| Compound | Symmetry | System | Functional | Remark | Stretching force constant between O and Al (the nearest Al) [eV/Å²] | Stretching force constant between O and Sb (the nearest Sb) [eV/Å²] | Stretching force constant between O and Sb (the 2nd nearest Sb) [eV/Å²] | Stretching force constant between O and Al (the 2nd to 3rd nearest Al) [eV/Å²] |
|---|---|---|---|---|---|---|---|---|
| AlSb | F-43m | interstitial O, neutral | r²SCAN | rough, as an atom is too loosely held to be harmonic | 23.6 | 20.1 | 1.0 | 0.2 |